Calculated properties

the reaction of WO2(CH3O)Cl with CH3OH to form WO2(CH3O)2 and HCl in the gas phase was studied in ωB97X-D3(BJ), where its ΔS‡(298 K, 1 bar) relative to separated reactants on the singlet surface equals -174.6 J/(mol K) and its ΔE_ZPE (singlet TS minus separated reactants) equals -8.5 kJ mol⁻¹.
Within rev-vdW-DF2, SiF2 adsorbed on Mo/Si-terminated tetragonal MoSi2(110) (remark: this method missed its lab check) is found to have an adsorption energy, with more negative values meaning stronger binding of -2.12 eV and a formation energy w.r.t. HF(g) + SiH4(g) + H2(g) of -3.21 eV.
Within r²SCAN, an Al substitutional on Zr next to a N substitutional on O (Al_Zr–N_O) in monoclinic zirconium dioxide (charge +3, at a 3-fold site of O, C1 symmetry, atom: the defect's N, with 2 O, 1 Al and 1 Zr as neighbours) is found to have a highest single-atom vibrational wavenumber with all other atoms frozen of 997 cm⁻¹, an Einstein wavenumber along the intermediate principal axis (all other atoms fixed) of 795 cm⁻¹ and a lowest vibrational wavenumber from the single-atom partial Hessian (all other atoms frozen) of 403 cm⁻¹.
Ge on Y's site next to interstitial O in cubic Y2O3 [Ia-3] (charge +2, C1 symmetry, local vibrational mode: the only one found about its light atoms, mainly a stretch of O-O) was studied in RPBE at r2SCAN's lattice (remark: its lab check passed, but had no case like this), where its ω_harm equals 895 cm⁻¹.
Within HSE06 on r2SCAN geometries, an O atom (bonded to 1 In, 1 Ga and 1 Zn; 2.41 Å from the defect) at an O vacancy with one H 3.7 Å away (charge -1; as H on metal; the missing O was bonded to 1 In and 2 Zn; the metals nearest to the vacant site are In at 1.7 Å, Zn at 1.8 Å, Zn at 1.9 Å, Zn at 2.5 Å and Zn at 3.2 Å) in low-density amorphous InGaZnO4 (5.24 g/cm³) (remark: such values missed their lab check; a learned potential made the glass; metals trap two of the electrons, and in HSE06 such forms are almost never as stable as charge +1) is found to have a ¹⁷O C_Q of 5.03 MHz.
Within r2SCAN ΔSCF on r2SCAN+rVV10 geometries, a surface In atom (bonded to 3 P, and to S of the adsorbate; 0.5 Å below the adsorbate-free surface's top heavy atom) beside intact adsorbed H2S on bare, unpassivated (110) InP (θ = 0.68 nm⁻²) (remark: its lab check passed, but had no case like this; its calibration, in a metal, may not carry over) is found to have an In 3d5/2 binding energy (referenced to the vacuum level of the adsorbate-free surface, calibrated to one measured line) of 449.30 eV.
Within PBEsol ΔSCF on r2SCAN+rVV10 geometries, a surface O atom (bonded to 3 Hf, and to Si of the adsorbate; 1.4 Å below the adsorbate-free surface's top heavy atom) beside the adsorbed product of the step O-SiH2(NHtBu)* + H2O → O-SiH2(OH)* + tBuNH2 (earlier: SiH2(NHtBu)2 binds at O-H and loses NHtBu as tBuNH2) on hydroxylated monoclinic HfO2(-111) surface (2.3 terminal OH/nm², 2.3 bridging OH/nm²) (θ = 0.76 nm⁻²) (remark: its lab check passed, but had no case like this; the product may have lower forms) is found to have an O 1s binding energy (referenced to the vacuum level of the adsorbate-free surface, calibrated to one measured line) of 535.85 eV and an O 1s chemical shift referenced to the substrate's own O 1s line of 0.50 eV.
Within PBEsol on r2SCAN geometries, a Rh substitutional on Ta (Rh_Ta) in tantalum hemicarbide [P-3m1, no. 164] (element-rich limits at μ_i = μ_i(pure element) or where a vacancy formation energy reaches zero, other compounds neglected) (remark: not checked against measurements) is found to have a Rh impurity formation energy in the Ta-rich limit, referenced to bulk Rh of 1.78 eV and a Rh impurity formation energy in the C-rich limit, referenced to bulk Rh of 0.78 eV.
Within r²SCAN, an In atom (bonded to 6 O at 2.08 to 2.33 Å) in amorphous In-Ga-Zn oxide (In:Ga:Zn = 10:1:1) (defect-free, quenched sample 5) (remark: such values missed their lab check, which had only other elements; a learned potential made the glass) is found to have a ¹¹⁵In quadrupole coupling C_Q (eQV_zz/h) of 110 MHz and an electric-field-gradient (EFG) asymmetry η of 0.62.
A Ga atom (bonded to 4 O at 1.85 to 1.89 Å) in amorphous oxide of Ga and Zn in the atomic ratio 1:1 (quenched sample no. 8, free of defects) was studied in HSE06 on r2SCAN geometries (remark: such values missed their lab check; a learned potential made the glass), where its nuclear quadrupole coupling constant C_Q of ⁷¹Ga equals 8.9 MHz.
Within CCSD(T)//ωB97X-D3(BJ), the reaction of SiF4 with SiHCl3 to form SiCl3SiF3 and HF in the gas phase (remark: not checked against measurements) is found to have a ΔH‡(298 K) relative to separated reactants on the singlet surface of 330.7 kJ mol⁻¹.
an extra Mo atom in amorphous ZrO2 (charge +5, mean over cells' lowest sites) was studied in r²SCAN (remark: a learned potential made the glass), where its QTAIM charge of Mo equals 2.56 e and its net spin magnetization equals 1 μB.
Within G0W0@ωB97X-D3(BJ)//ωB97X-D3(BJ), gaseous Cu(NMe2) (name: (dimethylamido)copper) (remark: not checked against measurements) is found to have a vertical ionization energy from occupied level 13 (counted from the HOMO, degenerate levels as one) of 26.3 eV.
Within B3LYP-D4/C-PCM, the second intermediate in the aqueous cleavage of the Zr-O bond of Zr(OSiH3)2(OH)-OSiH3 (a cluster model of a silicate of Zr) by F⁻ (3 further explicit waters, etchant at 1 mol/L, a path on which the metal first binds the new group; at this point: with the bond whole and a new group other than water on the metal) is found to have a Zr(central)–O(leaving) bond length of 2.352 Å, an internuclear separation R(Zr–F) of the new bond of 2.039 Å and an angle θ between the newly formed bond and the bond to the leaving group (LG) of 85 deg.
the W monomer on Cu(100) with a quarter of the first-layer atoms replaced by Pt was studied in RPBE (remark: the same calculation in r2SCAN+rVV10 missed its lab check on metal adatoms; a lower site may have been missed; the adatom is metastable, as it's lower once it enters or rearranges the surface; functionals disagree on its spin; the added element's arrangement is assumed), where its atomic adsorption energy with respect to the isolated atom (negative means binding) equals -3.535 eV.
2H-MoTe2 (P63/mmc) with V on 12.5% of the Mo sites (1.6×10²¹ cm⁻³) (bulk layered crystal, periodic array of neutral dopants, at the undoped r2SCAN+rVV10 lattice, no spin-orbit coupling) was studied in HSE06 on r2SCAN+rVV10 geometries (remark: not checked against measurements; the valence band edge is ill-defined), where its majority-spin V d level center in the VB relative to the VBM equals -0.66 eV, its bottom of the majority-spin V d level in the valence band (above the valence band edge) equals -1.03 eV, its upper edge of the V d states within the valence band in the majority-spin channel, referred to the VBM equals -0.31 eV, its majority-spin V d-level occupancy in the VB equals 100 % and its share on V of the majority-spin V d level in the valence band equals 30 %.
Within G0W0@ωB97X-D3(BJ)//ωB97X-D3(BJ), gaseous PtCl2 (name: platinum dichloride) (remark: not checked against measurements) is found to have a vertical ionization energy from occupied level 1 (counted from the HOMO, degenerate levels as one) of 10.6 eV, a vertical ionization energy from occupied level 2 (counted from the HOMO, degenerate levels as one) of 10.9 eV, a vertical ionization energy from occupied level 3 (counted from the HOMO, degenerate levels as one) of 11.0 eV, a vertical ionization energy from occupied level 4 (counted from the HOMO, degenerate levels as one) of 11.0 eV, a vertical ionization energy from occupied level 5 (counted from the HOMO, degenerate levels as one) of 11.9 eV and a vertical ionization energy from occupied level 6 (counted from the HOMO, degenerate levels as one) of 12.0 eV.
The band of the antisymmetric C-H stretch of CH3 bonded to Si (6 modes per cell) at the reacting site after the step O-H* + SiMe3(NMe2) → O-SiMe3* + HNMe2 on hydroxylated α-Al2O3(1-102), with 4.1 terminal OH and 4.1 bridging OH per nm² (1.2 nm² cell) was studied in rev-vdW-DF2 (remark: such values missed their lab check in r2SCAN+rVV10; the product may have lower forms), where its harmonic freq. (intensity-weighted avg.) equals 2996 cm⁻¹.
Within HSE, an O atom (bonded to 3 Al at 1.73 to 1.82 Å; 4.3 Å from the defect's centre; 3.0 Å into the amorphous Al2O3 from the interface) at an O vacancy (charge +1; spin moment 1 μB; 0.5 Å into the amorphous Al2O3 from the interface) in a stack of amorphous ZrO2 on amorphous Al2O3 (remark: one small model of the interface) is found to have an IAO partial charge on O in the ground state of -0.92 e.
Within HSE06 on r2SCAN geometries, an O atom (neighbours Ga at 1.82 Å (which has 3 O), Zn at 1.90 Å (4 O), Zn at 1.98 Å (5 O); 5.04 Å from the defect) at an O vacancy (charge +1; the missing O was bonded to 2 Ga and 1 Zn; nearest metals Ga at 1.9 Å, Zn at 2.3 Å, Ga at 2.4 Å, Zn at 3.1 Å and Ga at 3.5 Å) in amorphous In-Ga-Zn-O (In:Ga:Zn = 1:1:2) (remark: not checked against measurements; a learned potential made the glass; this form is never the stable one in HSE06) is found to have an isotropic ¹⁷O hyperfine constant a_iso of -47.5 MHz, a principal ¹⁷O HFCC (smallest in magnitude) of -36.9 MHz, a ¹⁷O hyperfine coupling A_yy (intermediate-magnitude principal value) of -37.2 MHz and a principal ¹⁷O hyperfine coupling constant of largest magnitude of -68.2 MHz.
Nb on Bi's site in rhombohedral Bi2Te3 [R-3m] was studied in DD-RSH-CAM (remark: a charge may not be stable; this method missed its lab check), where its most positive stable charge equals 2 e and its lower limit of the stable charge states equals -1 e.
The reaction InCl3(CO)2* + 3 H* (on O) → In vacancy holding 3 H + InCl3(CO)2(g) at a top In atom (originally bonded to 5 O) on bare bixbyite In2O3(111) (1.78 nm² cell) was studied in r2SCAN+rVV10 (remark: not checked against measurements; a state may be metastable), where its energy to desorb the etch product equals 2.94 eV.
Within B3LYP-D4/C-PCM, the third transition state in the aqueous cleavage of the In-O bond of In(OH)2(H2O)-OIn(OH)2(H2O) (a cluster model of In2O3) by two HF (3 further explicit waters, etchant at 1 mol/L, its parts already together, a path on which the metal first binds the new group; at this point: In-O breaks) is found to have an In(central)–O(leaving) bond length of 3.208 Å and an abs(ν_imag) of 90 cm⁻¹.
Within r²SCAN, a Ga atom (bonded to 4 O; to 5 O without the defect; 2.13 Å from the defect) at an O vacancy holding one H (charge +1; as H on metal; the missing O was bonded to 3 Ga; nearest metals Ga at 1.8 Å, Ga at 2.1 Å, Ga at 2.4 Å, Ga at 3.2 Å and Ga at 3.5 Å) in Ga2O3 (amorphous) (remark: such values missed their lab check; a learned potential made the glass) is found to have a nuclear quadrupole coupling constant C_Q of ⁷¹Ga of 18.2 MHz and an electric-field-gradient (EFG) asymmetry η of 0.48.
A Zn atom (bonded to 4 O and 1 H; to 4 O without the defect; 2.22 Å from the defect) at an O vacancy with one H 4.0 Å away (charge -1; as H on metal; the missing O was bonded to 2 Ga and 2 Zn; the metals nearest to the vacant site are Ga at 1.3 Å, Zn at 1.8 Å, Zn at 2.0 Å, Zn at 3.1 Å and Ga at 3.6 Å) in amorphous In-Ga-Zn-O (In:Ga:Zn = 1:3:6) was studied in r²SCAN (remark: not checked against measurements; a learned potential made the glass; metals trap two of the electrons, and in HSE06 such forms are almost never as stable as charge +1; includes a lasting rearrangement of the glass; without the cell's charged background, about 0.2 eV higher per unit of positive charge; with the core hole its sign may differ), where its initial-state Zn 1s core-level binding energy shift relative to the Zn average in the defect-free film equals -0.05 eV and its change in the atom's initial-state Zn 1s binding energy on introducing the defect equals -0.02 eV.
Interstitial F in CaF2 [Fm-3m] (net spin 0 μB at charge +1 and 1 μB at charge 0) was studied in r²SCAN (remark: the spin is unsure; may be a broken-symmetry spin state; one vibration describes it poorly; the carrier changes its orbital on the way; one charge would lose its carrier to a band; such barriers missed their lab check, and real ones can be far lower), where its classical barrier to hole trapping by the defect in charge state 0, from configuration-coordinate curves equals 0.29 eV.
Within RPBE ΔSCF on r2SCAN+rVV10 geometries, a Co atom (in C12H9Co2O6; bonded to 5 C, and to 2 Ru of the surface) of reacted dicobalt hexacarbonyl tert-butylacetylene (split into C12H9Co2O6 (on O and Ru) and H (on Ru)) on Ru(0001) surface with a 1/4 ML p(2×2) oxygen adlayer in hcp hollow sites (θ = 0.57 nm⁻²) (remark: not checked against measurements; other products may be lower; less sure for a transition metal in a compound) is found to have a core-level Co 2p3/2 binding-energy shift (relative to Co bonded to 5 C and Co in gaseous CCTBA, after adding the adsorbate-free surface's work function) of -2.38 eV.
H2O/Ir(100) was studied in rev-vdW-DF2 (remark: this method missed its lab check on binding energies), where its harmonic Gibbs free energy of adsorption at 10 Pa and 200 °C equals 0.49 eV, its harmonic Gibbs free energy of adsorption at 10 Pa and 300 °C equals 0.69 eV and its harmonic Gibbs free energy of adsorption at 10 Pa and 400 °C equals 0.90 eV.
An Au substitutional on Al (Au_Al) in ordered In0.25Al0.75P [P-43m, no. 215] (alloy with an ordered atomic arrangement) was studied in DD-RSH-CAM, where its lower limit of the stable charge states equals -2 e.
Within harmonic transition-state theory on optB88-vdW//rev-vdW-DF2, the reaction Hf(N(CH3)2)4(NH)* → Hf(HN(CH3)2)(N(CH3)2)3N* on Hf/N-terminated HfN(100) (remark: the same calculation in rev-vdW-DF2 missed its lab check on barriers) is found to have a log10 k_f(200 °C) in s⁻¹ of -4.5, a log10 k_f(300 °C) in s⁻¹ of -1.6, a log10 k_f(400 °C) in s⁻¹ of 0.4 and a log₁₀ of the backward rate constant k_b (s⁻¹) at 300 °C of 5.6.
Within r2SCAN with HSE06 band edges + a polaron self-interaction correction, Sc on Hf's site in HfSiO4 [I41/amd] (in the growth that favours it most, with chemical potentials relative to the elements of -8.22 eV for Sc and -9.45 eV for Hf) (remark: not checked against measurements) is found to have a formation energy E_f of the defect with charge 0 for a Fermi level at the top of the valence band of 2.14 eV.
interstitial H near the interface of Si3N4 on Si(111) (0.9 Å into the amorphous Si3N4 from interface 1, bonded to 1 N at charge +1, bonded to 1 N at charge -1) was studied in HISS (remark: one site in one model; a metastable level in HSE06; the H stays a proton, with its electrons on the stack's own atoms; the same calculation in HSE06 missed its lab check), where its Fermi energy relative to the Si VBM at which charge states 0 and -1 are equally stable equals 1.25 eV.